First-principles data

DFT-r2SCAN run on ordered Sc0.125Al0.875N [#8], As_{i} defect, ordered alloy (remark: the spin is unsure; a lower state may be missing) finished: As local moment for q = 0 (PAW sphere) = 0.30 μB
DFT-r2SCAN run on rhombohedral YOF, As_{F} defect finished: As local moment for q = +1 (PAW sphere) = 0.40 μB, As local moment for q = -1 (PAW sphere) = 0.37 μB